Computed values

Calculations on the scandium antimonide Sc5Sb [Cmmm, no. 65] with MACE-MPA-0 (machine-learned potential) (remark: without LO-TO splitting) yield an ω_max(Γ) of 207 cm-1.
Calculations on 15R-silicon carbide with GFN1-xTB (tight binding) yield a conduction-band effective mass of 0.55 m_e. Measurements on it find an electron mass of 1 m_e (15R).
With PBEsol, we obtain for TbCo4Au [F-43m] a crystal density of 12.11 g cm⁻³, an avg. NN distance r_NN of 2.561 angstrom, a cell length a of 6.873 angstrom and an average distance from the Co site to its 6 nearest neighbors of 2.430 angstrom.
Calculations on Si3GeC2 [Cmc21] (+1% uniaxial strain along [100]) with LDA yield an average volume per atom of 13.1 Å³ per atom.